According to hybrid DFT (HSE06), C₈H₈O₂S₂ in P1̄, no. 2 has a calculated band gap of 1.88 eV.
At the hybrid DFT (HSE06) level, Sr2NiF8 in C2/m shows a calculated band gap of 3.14 eV.
At the DFT (r2SCAN) level, RhCuGa₂ in Cmme, no. 67 shows a calculated band gap of 0.00 eV.
According to hybrid DFT (HSE06), SrSnF₆ in P312, no. 149 has a calculated band gap of 8.05 eV.
At the hybrid DFT (HSE06) level, RbK₂OF in P2₁/m, no. 11 shows a calculated band gap of 2.61 eV.
According to DFT (r2SCAN), NiCu₃Zn₂ in C2/m, no. 12 has a calculated band gap of 0.00 eV.
According to hybrid DFT (HSE06), Ag₂MgAlS₄ in I4̄, no. 82 has a calculated band gap of 0.00 eV.
At the hybrid DFT (HSE06) level, Rb3Mg2PuBr9 in P-3m1 shows a calculated band gap of 0.90 eV.